DFT results

Within DFT-HSE06, HgZn3SeTe3 (space group Pmm2) (+1.12% shear strain between [100] and [010]) is found to have a minimum optical phonon frequency ω_min at the Γ point (imaginary modes negative) of 30.79 cm⁻¹.

Within vdW-DF2, Ag2CdGeSe3Te (space group Cm) (+0.8% biaxial strain in the (010) plane) is found to have a minimum optical phonon frequency ω_min at the Γ point (imaginary modes negative) of 23.37 cm⁻¹.

CaFe2Al3 (space group P4/mmm, no. 123) (+3.38% [110]/[001] shear strain) was studied in MACE-MPA-0 (machine-learned potential), where its minimum optical phonon frequency ω_min at the Γ point (imaginary modes negative) equals 121.8 cm⁻¹.

Within DFT-r2SCAN, Sc3Sb2Se (space group Immm) (-2.4% uniaxial strain along [100]) is found to have a minimum optical phonon frequency ω_min at the Γ point (imaginary modes negative) of 70.23 cm⁻¹.

HfZrNbN2 (space group R3m) was studied in DFT-PBEsol, where its minimum optical phonon frequency ω_min at the Γ point (imaginary modes negative) equals 103.6 cm⁻¹, its phonon-induced electrical resistivity parallel to the basal plane at 300 K equals 35.63 μΩ cm, its phonon-limited electrical resistivity ρc at 300 K equals 13.71 μΩ cm, its total EPC strength λ equals 0.494 and its mean free path le of conduction electrons at 300 K equals 5.800 nm.

Within DFT-r2SCAN, HfZr2Rh6Ga3 (space group Immm, no. 71) (P = 5 GPa) is found to have a minimum optical phonon frequency ω_min at the Γ point (imaginary modes negative) of 102.8 cm⁻¹.

MoPt2 (space group Immm, no. 71) ((100)-plane biaxial strain: +0.8%) was studied in DFT-r2SCAN, where its minimum optical phonon frequency ω_min at the Γ point (imaginary modes negative) equals 105.0 cm⁻¹.

Cs3RbAuI2Cl (space group Pm) was studied in DFT-PBEsol, where its minimum optical phonon frequency ω_min at the Γ point (imaginary modes negative) equals 21.16 cm⁻¹, its mean electronic dielectric constant ε∞ equals 3.044 and its static refractive index n(0) averaged over directions equals 1.745.

Within PET-OMat-S (machine-learned potential), LiTaIrGa (space group F-43m, no. 216) is found to have a minimum optical phonon frequency ω_min at the Γ point (imaginary modes negative) of 167.2 cm⁻¹, a directionally averaged lattice thermal conductivity κL at 300 K of 20.19 W/m·K and an isotropic average of the lattice thermal conductivity tensor at 300 K in the absence of isotopic disorder of 20.65 W/m·K.

Within DFT-PBEsol, Hf4Cr (space group I4/m, no. 87) (in the Ta4Cr lattice) is found to have a minimum optical phonon frequency ω_min at the Γ point (imaginary modes negative) of 59.12 cm⁻¹.

Within DFT-PBEsol, hexagonal Sc3In (space group P63/mmc, no. 194) is found to have a minimum optical phonon frequency ω_min at the Γ point (imaginary modes negative) of 87.15 cm⁻¹.

Within DFT-r2SCAN, In5AlN6 (space group P-4m2, no. 115) is found to have a minimum optical phonon frequency ω_min at the Γ point (imaginary modes negative) of 73.10 cm⁻¹, a directionally averaged lattice thermal conductivity κL at 300 K of 62.13 W/m·K, a κL perpendicular to c at 300 K of 70.61 W/m·K and an isotropic average of the lattice thermal conductivity tensor at 300 K in the absence of isotopic disorder of 62.60 W/m·K.

Within PET-OMat-S (machine-learned potential), VP (space group I41md, no. 109) (in the WP lattice) is found to have a minimum optical phonon frequency ω_min at the Γ point (imaginary modes negative) of 191.4 cm⁻¹.

Ti6NbAlC4 (space group P-6m2, no. 187) was studied in DFT-PBEsol, where its minimum optical phonon frequency ω_min at the Γ point (imaginary modes negative) equals 28.92 cm⁻¹.

GaBr2I (space group P-1) (at 8 GPa) was studied in r2SCAN+D3(BJ), where its minimum optical phonon frequency ω_min at the Γ point (imaginary modes negative) equals 44.75 cm⁻¹.

Li2SnGeSe3S (space group Cm) was studied in DFT-r2SCAN, where its minimum optical phonon frequency ω_min at the Γ point (imaginary modes negative) equals 50.79 cm⁻¹, its mean electronic dielectric constant ε∞ equals 7.308 and its static refractive index n(0) averaged over directions equals 2.703.